- substitutional beryllium on an ruthenium site in a-Ru$_{50}$Zr$_{50}$, averaged over sites: RPBE on r2SCAN geometries (remark: the same calculation in r2SCAN missed its lab check; a learned potential made the glass; sites were chosen for an easy hop of the host's atom) excess activation energy of vacancy-mediated hopping over Ru's own (hop barrier difference less vacancy binding) 0.50 eV
- surface reaction Al(CH$_{3}$CH(CH$_{2}$)CH$_{3}$)3F(ads) → Al(CH$_{3}$CH(CH$_{2}$)CH$_{3}$)3(ads) + F(ads) on RuAl(100) with Al termination: RPBE//rev-vdW-DF2 (remark: this method puts whole depositions too far uphill) surface reaction energy ΔE, each adsorbate in its own cell 0.53 eV
- the reaction Ir(MeCp)(chd)* + O* → Ir(cyclo[CH2CHCHCHCHCH])(MeCp)* + OH* on Ir(211) precovered with 7.7 O per nm², 1.82 nm² cell, chd: 1,3-cyclohexadiene: RPBE//rev-vdW-DF2 (remark: an adsorbate's ring lies on the surface, and has nearly left its metal; an adsorbed state may be short-lived; the barrier may be far too high, as the path may not begin at the reactant's lowest pose) E$_{TS}$ − E$_{IS}$, with the reactants adsorbed separately as the initial state 2.31 eV
- zinc-blende GaP (space group F-43m), Br on P's site: r2SCAN with HSE06 band edges zero-phonon line energy E$_{ZPL}$ for capture of a hole by the defect with charge +1 1.55 eV, E$_{rel}$ (h⁺ capture at q = +1) 0.10 eV, FWHM at 300 K of the luminescence from hole capture by a centre of charge +1 0.17 eV
- pristine rutile GeO$_{2}$(110) after substitution of 2 Cl for each of 3.7 O/nm², 1.07 nm² surface cell: r2SCAN+rVV10 (remark: sensitive to the slab's thickness) valence band edge of the top half of the slab, referenced to the vacuum level -7.65 eV, local LUMO energy in the slab's upper half (vacuum level as zero) -5.17 eV
- niobium mononitride (space group #187), Ni-for-N substitution ($\mathrm{Ni_{N}}$): r²SCAN (remark: not checked against measurements) E$_{sol}$(Ni) vs. bulk Ni and N$_{2}$ 7.53 eV
- (111) face of bare platinum, ordered monolayer of the phosphonic acid C4H11O3P (R-PO(OH)2 → RPO3* + H2, R = butyl), coverage 5 molecules nm⁻², 1 per surface cell: rev-vdW-DF2 total number of gauche linkages in the tails 0 per cell, number of adsorbate–surface bonds averaged over the molecules 3 per molecule, average O(molecule)–Pt(surface) bond distance 2.07 angstrom
- polar Pca2₁ HfO$_{2}$ containing Gd on 6.25% of cation sites together with compensating O-site vacancies on 1.56% of O sites, epitaxial constraint: polar phase (001), biaxial strain +2%, orientation of lowest energy for this phase, 1 SQS, Hf$_{30}$Gd$_{2}$O$_{63}$: HSE06 on r2SCAN+rVV10 geometries (remark: not checked against measurements; 4f levels left out) calculated energy gap (counting any defect levels) 5.0 eV
- rhombohedral LN (space group #161), Cd-for-Nb substitution ($\mathrm{Cd_{Nb}}$), atoms exchanged with reservoirs of the pure elements: rev-vdW-DF2 with HSE06 band edges (remark: not checked against measurements) formation energy with the Fermi level at midgap 8.40 eV, most stable charge state with the Fermi level at midgap -3 e
- CoCl2(10-14) with one added CoCl2 unit, reaction Co* + DME(g) → Co(DME)* (DME = 1,2-dimethoxyethane) at the added Co atom (originally bonded to 4 Cl), 1.49 nm² cell: rev-vdW-DF2//r2SCAN+rVV10 (remark: not checked against measurements) reaction energy of ligand uptake -1.51 eV
- wurtzite-type Al$_{0.75}$Sc$_{0.25}$N containing Hf at 6.25% of cation sites and charge-balancing cation vacancies at 2.08% of cation sites, film orientation (0001), -2% biaxial strain, single quasi-random Al$_{32}$Sc$_{12}$Hf$_{3}$N$_{48}$ supercell, lowest unconstrained path located for switching 48 formula units: HSE06 on r2SCAN+rVV10 geometries calculated energy gap (at the transition state) 3.5 eV
- 4H-carborundum, Mg–O defect pair ($\mathrm{Mg_{Si}}$–$\mathrm{O_{i}}$), 4H host, defect with charge -1 and Cs point-group symmetry: r²SCAN O-C bond distance at the defect site 1.360 angstrom, total spin moment m$_{spin}$ 1 μB
- parallel bilayer ZnBr$_{2}$ (CdI$_{2}$ prototype) in the eclipsed AA stacking AbC AbC, atomic planes listed from the bottom, A/B/C for anions and a/b/c for cations: rev-vdW-DF2 (remark: not checked against measurements) rigid-layer shear (C) mode frequency 13.6 1/cm, rigid-layer breathing mode frequency 28.0 1/cm
- an O vacancy near the interface of Al2SiO5 on GaN(0001), 0.8 Å into the amorphous Al2SiO5 from interface 1, the Ga face, (0001), of GaN against Al2SiO5, at a site bonded to 2 Al + 1 Ga: HSE06 (remark: one site in one model) total spin magnetisation in charge state +2 0.00 μB, minimum Ga-Al distance across the vacancy (q = +2) 4.04 angstrom
- wurtzite aluminium nitride (space group #186), As-for-Al substitution ($\mathrm{As_{Al}}$), charge +1, spin 1/2, about Cs symmetry, nucleus: Al with 4 N at 1.88 to 1.90 Å, 8.01 Å from the atom with the most spin, mean of 2 alike: PBEsol on HSE06 geometries (remark: this charge is never the stable one; rough, as it's sensitive to the k-mesh; the isotropic part lacks core polarization) isotropic component of the aluminum-27 hyperfine interaction 7.97 MHz, axial part b of the aluminum-27 hyperfine interaction (A∥ = A$_{iso}$ + 2b) 0.31 MHz
- breakdown of adsorbed Al(CH$_{3}$CH(CH$_{2}$)CH$_{3}$)2F into surface-bound Al(CH$_{3}$CH(CH$_{2}$)CH$_{3}$)F and CH$_{3}$CH(CH$_{2}$)CH$_{3}$ fragments on the aluminum-terminated (100) face of NiAl: harmonic transition-state theory on r2SCAN+rVV10//rev-vdW-DF2 (remark: the same calculation in rev-vdW-DF2 missed its lab check on barriers; the barrier may be far too high, as the top wasn't joined to the reactant; no saddle, as the path falls straight to the products) log10 of the forward rate constant in s⁻¹ at 200 °C 9.5, log10 of the forward rate constant in s⁻¹ at 300 °C 10.0, log10 of the forward rate constant in s⁻¹ at 400 °C 10.3, log10 of the reverse reaction rate per site in s⁻¹ at unit coverages and 300 °C 6.1, log10 of the reaction probability per gas-surface collision at 300 °C 0.0
- tetragonal (P42/nmc) ZrO2 with Y on 12.5% of the cation sites and compensating vacancies on 3.12% of the O sites, clamped to the polar phase's (001) plane at -2% biaxial strain, in its own lowest orientation, one quasi-random Zr28Y4O62 cell: r2SCAN+rVV10 (remark: not checked against measurements) short lattice constant of the pseudocubic cell 4.999 angstrom, second-longest pseudocubic lattice parameter 5.177 angstrom, longest pseudocubic lattice parameter 5.182 angstrom
- amorphous In-Ga-Zn-O (In:Ga:Zn = 2:3:1), O atom (neighbours Ga at 1.80 Å (which has 4 O), Ga at 1.85 Å (4 O), In at 2.28 Å (5 O); 3.38 Å from the defect) at an O vacancy (charge +2; the missing O was bonded to 1 In and 2 Ga; nearest metals Ga at 2.4 Å, In at 2.5 Å, Ga at 3.4 Å, In at 3.4 Å and Ga at 3.4 Å): r²SCAN (remark: not checked against measurements; a learned potential made the glass; includes a lasting rearrangement of the glass; without the cell's charged background, about 0.2 eV higher per unit of positive charge; with the core hole its sign may differ) O 1s XPS binding energy shift (initial-state approximation) referenced to the mean of all O sites in the defect-free film -0.28 eV, O 1s binding energy shift in the initial-state approximation, relative to the same atom without the defect 0.48 eV
- aqueous Si-C bond scission in Si(OH)F$_{2}$-CH$_{3}$ (low-k OSG cluster model) by 2 HF, associative reaction path, 1 M etchant as a preformed complex, 3 added explicit waters: PBE0-D3(BJ)/SMD//B3LYP-D4 (remark: this method missed its lab check; the change with temperature is unreliable; B3LYP-D4 and ωB97M-V disagree, so the saddle may be misplaced) log₁₀(k$_{TST}$/s⁻¹) per bond (80 °C, [preassociated etchant] = 1 M) -11.0
- aqueous Sc-N scission with HF$_{2}$⁻ as the etching species (ScF$_{2}$(H$_{2}$O)-NHSc(OH)$_{2}$(H$_{2}$O) cluster for ScN), 3 extra explicit H2O, [etchant] = 1 M, incoming ligand coordinates to the metal first: LC-ωPBE-D3(BJ)/SMD//B3LYP-D4 (remark: this method missed its lab check; the metal has fewer neighbors than in many solids, so may react far more easily than its film; the metal may hold too few waters; ωB97M-V's barriers on metals are below measured ones; forms with a further bridge, which can be much lower, were left out) effective activation Gibbs energy at 25 °C (maximum rise above the lowest preceding minimum, reactants included) 43.6 kJ/mol, log₁₀(k$_{TST}$/s⁻¹) per bond (25 °C, [etchant] = 1 M) 5.2
- copper dialuminide (space group #140), Sb-for-Al substitution ($\mathrm{Sb_{Al}}$): optB86b-vdW on r2SCAN geometries (remark: not checked against measurements) Sb impurity formation energy, referenced to bulk Sb and bulk Al 0.73 eV
- the aqueous cleavage of the Si-O bond of Si(CH3)2(OH)-OSi(OH)3 (a cluster model of a low-k organosilicate) by two HF, 3 further explicit waters, etchant at 1 mol/L, its parts already together, associative path: LC-ωPBE-D3(BJ)/SMD//B3LYP-D4 (remark: this method missed its lab check) reactant-complex free energy at 25 °C, referenced to the free reactants 17.9 kJ/mol, Gibbs free energy of the first transition state (Si-F bond formation) relative to the separated reactants at 25 °C 70.7 kJ/mol, ΔG(separated reactants → intermediate adduct) at 25 °C 48.3 kJ/mol, free energy of the second transition state (Si–O bond breaking and 2 hydrogen transfers) with respect to the isolated reactants at 25 °C 68.5 kJ/mol, Gibbs free energy change from the separated reactants to the product complex at 25 °C 18.4 kJ/mol
- gaseous Ti(CH3CH(CH3)O)(N(CH3)2)3: ωB97X-D3(BJ) total dipole moment 0.69 D
- amorphous Si$_{30}$B$_{8}$O$_{72}$ (borosilicate glass, 4 B : 15 Si), reaction B-O + H2 → B-H + H-O of one molecule with one B-O bond, one typical 1.36 Å bond, attacked B coordination: 3 O, leaving O coordination: 1 B + 1 Si, angle at leaving O: 149°, molecule adjacent, before reaction: r2SCAN+rVV10 (remark: the glass is a bond-switching model) distance between the attacked B and the leaving O 1.36 angstrom, B(attacked)–H(attacking, from the molecule) distance 3.24 angstrom, distance between the attacking H of the molecule and the transferred H 0.74 angstrom, leaving O–transferred H separation 2.79 angstrom